monoclinic Zr5CS5 (C2/m) | r2SCAN meta-GGA | reflectance dip wavelength: 420 nm | R_min at the reflectivity dip: 20 %
orthorhombic BaYFe2O5 (Pmma) | r2SCAN+U | mean net atomic charge of Ba from Bader analysis: 1.56 e | mean net atomic charge of Y from Bader analysis: 2.25 e | mean net atomic charge of Fe from Bader analysis: 1.58 e | mean net atomic charge of O from Bader analysis: -1.39 e
tetragonal AgV2F11 (I4/mcm) | HSE06 hybrid DFT | computed electronic band gap: 2.82 eV
rhombohedral Ra3(AsO4)2 (R-3m) | r2SCAN meta-GGA | ⟨V_Bader⟩(Ra): 26.4 Å3 | ⟨V_Bader⟩(As): 7.7 Å3 | ⟨V_Bader⟩(O): 15.6 Å3
tetragonal Mg2Pd9Zn (P4/mmm) | r2SCAN meta-GGA | g(E_F): 0.94 per eV per atom
monoclinic Ti5TaC5 (C2/m) | r2SCAN meta-GGA (remark: metallic, and in good metals electrons carry most of the heat) | Pugh's ratio B/G: 1.39 | longitudinal sound velocity v_L: 8.54 km/s | shear wave velocity: 5.18 km/s | v_m: 5.72 km/s | θ_Debye: 760 K | amorphous limit of the lattice thermal conductivity: 2.1 W/m-K
cubic NbWMoCr (F-43m) | r2SCAN meta-GGA | ħω_p (intraband, unscreened): 6.53 eV | lowest bulk plasmon energy: 11.09 eV | opaque-surface solar absorptance α_sol: 36 % | daylight transmittance of a 10 nm film: 15 % | mean imaginary dielectric constant ε₂ due to interband transitions at wavelengths of 800 to 2500 nm: 40
CoGaAsO (P4/nmm) | r2SCAN meta-GGA | partial DOS of Co 3d states at E_F per eV and Co atom: 0.48 | partial DOS of Ga 4s states at E_F per eV and Ga atom: 0.22 | partial DOS of Ga 4p states at E_F per eV and Ga atom: 0.18 | partial DOS of As 4s states at E_F per eV and As atom: 0.030 | partial DOS of As 4p states at E_F per eV and As atom: 0.24 | partial DOS of O 2p states at E_F per eV and O atom: 0.084
tetragonal LaIrAl3 (I4mm) | r2SCAN meta-GGA | elastic tensor component C11: 147 GPa | elastic tensor component C12: 51.0 GPa | elastic tensor component C13: 78.5 GPa | elastic tensor component C33: 167 GPa | elastic tensor component C44: 38.8 GPa | elastic tensor component C66: 34.8 GPa
monoclinic KCaTiBr6 (C2/c) | HSE06 hybrid DFT | computed min. direct gap: 2.67 eV
tetragonal CuAuAl (I4mm) | r2SCAN meta-GGA (remark: metallic, and in good metals electrons carry most of the heat) | Pugh's ratio B/G: 3.70 | longitudinal sound velocity v_L: 4.27 km/s | shear wave velocity: 1.90 km/s | v_m: 2.15 km/s | θ_Debye: 263 K | amorphous limit of the lattice thermal conductivity: 0.76 W/m-K
cubic Fr2TlAsCl6 (Fm-3m) | r2SCAN+rVV10 | formation energy per atom: -1.55 eV/atom
tetragonal Ca2Pt3AuZn4 (P-4m2) | r2SCAN meta-GGA | principal component of the electric field gradient at the calcium site: 1.94 ×10²¹ V/m² | η of the EFG at Ca: 0.16 | abs(C_Q) for Ca: 1.92 MHz | frequency of the uppermost Ca NQR line: 0.410 MHz
cubic Cr4RuIr (F-43m) | r2SCAN meta-GGA | principal component of the electric field gradient at the chromium site: -4.94 ×10²¹ V/m² | η of the EFG at Cr: 0.00 | abs(C_Q) for Cr: 17.9 MHz | frequency of the uppermost Cr NQR line: 8.96 MHz | principal component of the electric field gradient at the ruthenium site: 0.00 ×10²¹ V/m² | principal component of the electric field gradient at the iridium site: 0.00 ×10²¹ V/m²
triclinic C9H17Cl4N3O5Pt (P-1) | r2SCAN+rVV10 | hull distance: 252 meV per atom | cohesion energy: 4.27 eV/atom | volumetric mass density: 2.36 g/cc | formation energy E_f calculated with spin–orbit coupling (SOC): -0.444 eV/atom
tetragonal Ba2Sr4Bi3F2 (I4/mmm) | r2SCAN+rVV10 | μ_Ba: 0.06 μ_B